DFT results

Within rVV10, CS$_2$Ti$_2$ (I4/mmm, #139) is found to have an electronic DOS in a window of about ±0.2 eV centered on the Fermi energy of 0.355 states/eV per atom.